DFT results

- zinc-blende GaBi in F-43m, Ge substituting for Ga, 1 in 16: PBEsol density of states within about 0.4 eV of the Fermi level 0.135 states/eV per atom
- Al6GaInB4As12 in P1, #1: RPBE electron effective mass 0.12 m_e
- Ga3TiO6 in R3, #146: RPBE (remark: doubtful: it includes the strain energy of another functional's geometry) formation energy -1.80 eV/atom
- Cr4NbTa in F-43m, #216, Mn_Ta defect, substituted fraction x = 1/4: optB88-vdW density of states within about 0.4 eV of the Fermi level 1.033 states/eV per atom, spin polarisation near the Fermi level 4.08 %, net spin moment of the cell 4.313 μB, largest spin moment on one atom 2.991 μB